Simulation summary

Q: What does r2SCAN give for the 193Ir Mössbauer effect in Ba₃AcIr₂O₉ (P6₃/mmc)?
A: The Mössbauer quadrupole splitting of iridium is 4.75 mm/s, the iridium electric field gradient (Vzz) is 30.8 ×10²¹ V/m² and the EFG asymmetry parameter η at the Ir site is 0.00.

Experimentally, FeV2O4 (Fd-3m) has a saturation moment per atom of 0.279 μB (spinel, 4.2 K).
Q: What does HSE06+D3 give for FeV2O4 (Fd-3m) (remark: D3 may have made this false)?
A: The net magnetization is 0.0 μB per atom.

Task: estimate the r2SCAN+rVV10 result for a cubic ZrRu(100)/orthorhombic PtGe₂(101) junction (remark: the work of separation and contact potential missed their lab checks).
Answer: work function of ZrRu minus that of PtGe₂ -0.16 eV

Task: estimate the r2SCAN+rVV10 and r2SCAN result for Ba₂Sr₃CaTe₆ (C2/m).
Answer: hole polaron effective mass 0.91 m₀

Q: What does r2SCAN+rVV10 give for the 197Au Mössbauer spectrum of Ba8AuSb5 (I-4)?
A: The Mössbauer quadrupole splitting of gold is -0.10 mm/s, the gold electric field gradient (Vzz) is -0.90 ×10²¹ V/m² and the EFG asymmetry parameter η at the Au site is 0.00.

Task: estimate the r2SCAN + spin-orbit coupling result for NiPd (R3̄m).
Answer: local orbital moment on Pd for spin quantisation along the a axis 0.021 μ_B

Q: What does r2SCAN with HSE06 band edges give for the Mgᵢ defect in MgBeSe₂ (I4̄2d) (remark: further charges may be stable)?
A: The zero-phonon line for hole capture in charge state 0 is 2.41 eV, the Franck–Condon shift for hole capture at charge 0 is 0.74 eV, the mean phonon energy of the q → q + 1 hole-capture transition with q = 0 is 42 meV, the Huang–Rhys factor S (lower bound, hole capture, q = 0) is 17.6, the classical hole capture barrier (q = 0) is 0.96 eV and the free-to-bound emission peak (radiative hole capture, initial q = 0) is 1.68 eV.

Q: What does r2SCAN+rVV10 give for I41md NbP(001) on I41/amd Zr9S2(001) (remark: the work of separation and contact potential missed their lab checks)?
A: The work of separation is 3.61 J/m^2 and the work function of NbP minus that of Zr₉S₂ is 0.93 eV.

Q: What does r2SCAN give for CeCuSn (P6₃/mmc)?
A: The real part ε1 of the complex permittivity for 633 nm light is 0.13 and the imaginary part of the dielectric function at 633 nm is 15.

Task: estimate the r2SCAN with HSE06 band edges result for the F_O defect in orthorhombic SrHfO₃ (Pnma) (site 4c at 0.48 0.25 0.57, in the growth that favours it most) (remark: further charges may be stable).
Answer: defect formation energy at mid-gap -0.98 eV

Q: What does r2SCAN give for Sc₃PtAl₃Sn₂ (P6̄2m)?
A: The platinum electric field gradient (Vzz) is -4.06 ×10²¹ V/m² and the EFG asymmetry parameter η at the Pt site is 0.00.

Q: What does r2SCAN+rVV10 give for Ba₆Pd₂Cu (C2/m)?
A: The absolute value of eQV_zz/h at the copper nucleus is 4.00 MHz and the highest NQR transition frequency for Cu is 2.13 MHz.

Task: estimate the r2SCAN+rVV10 result for Ba₅Bi₃ (P6₃/mcm).
Answer: hole effective mass in the ab plane 1.6 m₀ and hole effective mass along the c axis 4.1 m₀

Task: estimate the r2SCAN result for Ba4Sr3Ag (P4/mmm).
Answer: silver electric field gradient (Vzz) 1.62 ×10²¹ V/m²

Q: What does r2SCAN give for double perovskite Sr₂MgMoO₆ (I4/m) (at 300 K)?
A: The upper cut-off frequency enclosing 50% of the integrated spectral thermal conductivity κ(ω) is 155 cm⁻¹ and the upper cut-off frequency enclosing 90% of the integrated spectral thermal conductivity κ(ω) is 393 cm⁻¹.

Q: What does r2SCAN + spin-orbit coupling give for Sr₄AsNTe (Cmcm) (remark: The undoped crystal's own electrons and holes change the coefficient by 10 μV/K or more up to 10¹⁹ per cm³ at 900 K, and the second set's often at heavier doping and lower temperature too. Those values hang on the gap, and on giving electrons and holes the same relaxation time. r2SCAN usually makes a gap too narrow. HSE06 gives these bands a gap of 1.13 eV)?
A: The intrinsic σ/τ along the a axis at 300 K is 4.5e-06 ×10¹⁸ per Ω m s, the undoped electrical conductivity over relaxation time along the b axis at 300 K is 1.3e-06 ×10¹⁸ per Ω m s and the undoped conductivity σ along lattice vector c divided by scattering time τ at 300 K is 4.4e-06 ×10¹⁸ per Ω m s.

Task: estimate the DD-RSH-CAM result for the V_Se defect in Y₄TiO₄Se₄ (C2/m) (site 4i at 0.12 0 0.63) (remark: further charges may be stable; By its imaginary polar vibration the perfect crystal would distort at 0 K, and these numbers are for the undistorted form).
Answer: trap depth Ec − Et (2+/1+) 0.29 eV

Task: estimate the r2SCAN with HSE06 band edges result for Hf on Ba's site in tetragonal BaTiO3 (P4mm) (remark: further charges may be stable; By its imaginary polar vibration the perfect crystal would distort at 0 K, and these numbers are for the undistorted form).
Answer: trap level Et − Ev (2+/1+) 3.31 eV and trap level Et − Ev (1+/0) 3.31 eV

Task: estimate the r2SCAN + spin-orbit coupling result for Y₂Co₃Ge (R3̄m).
Answer: local orbital moment on Y for spin quantisation along the a axis -0.018 μ_B

Q: What does r2SCAN give for HgSO4 (Pmn21)?
A: The mercury electric field gradient (Vzz) is 20.6 ×10²¹ V/m², the EFG asymmetry parameter η at the Hg site is 0.70, the absolute value of eQV_zz/h at the mercury nucleus is 193 MHz, the highest NQR transition frequency for Hg is 104 MHz and the EFG asymmetry parameter η at the S site is 0.05.

Task: estimate the r2SCAN+U result for CaZnFe(AsO₄)₂(O₂) (P1̄).
Answer: first-order pressure coefficient of the electronic gap -10.8 meV/GPa, calculated bandgap volume deformation potential αV 0.68 eV, calculated V(∂Eg^dir/∂V) 0.73 eV and d ln M/d ln V 0.05

Task: estimate the r2SCAN result for Zr5PtZn4 (P4/mmm).
Answer: platinum electric field gradient (Vzz) -18.1 ×10²¹ V/m² and EFG asymmetry parameter η at the Pt site 0.00

Q: What does r2SCAN + spin-orbit coupling give for Fe10GaAl5 (I422)?
A: The orbital moment per Ga atom (M ∥ c) is -0.004 μ_B and the local orbital moment on Ga for spin quantisation along the a axis is -0.002 μ_B.

Task: estimate the HSE06 + spin-orbit coupling result for AgIn₃As₂S₂ (P4̄m2).
Answer: undoped Seebeck coefficient at 600 K in the density-of-states scattering model -548 μV/K and undoped Seebeck coefficient at 900 K in the density-of-states scattering model -351 μV/K